Simulation summary

We ran DFT-r2SCAN on Cs3RbLi2In2F12 (R3m) and found that its formation energy is -3.02 eV/atom. When LiAg7 (Fm-3m) is calculated with DFT-PBE, the bulk modulus is 82 GPa.